Computed values

Cd$_2$ZnO$_3$ (C2/m, No. 12) | PBEsol | calculated band gap: 0.00 eV
NaAlO2 (Pna21), (010) surface, 10.6 Å film | HSE06@PBE | ionization energy: 7.00 eV